Hf2Sn2Se5S3 in Cm, no. 8
functional: PBEsol0
remark: doubtful: it includes the strain energy of another functional's geometry
energy of mixing from HfSnS4 and HfSnSe4 in the P3m1 structure: -3.868 meV/atom

HfSnSe3S in Cm, no. 8
functional: PBEsol0
remark: doubtful: it includes the strain energy of another functional's geometry
energy of mixing from HfSnS4 and HfSnSe4 in the P3m1 structure: 4.268 meV/atom